Computed values

formula & method & interface separation energy [J m-2] & closest atomic contact across the interface [Å] & interface dipole potential step ΔV [eV] \\
\hline
P3̄m1 MgI₂(0001)/P6₃mc CdSe(101̄0) stack & r2SCAN+rVV10 & 0.218 & 3.64 & -0.528 \\
Fm3̄m NaCl(100)/P3̄m1 Sm₂O₂Se(011̄1) stack & r2SCAN+rVV10 & 0.640 & 2.34 & -0.856 \\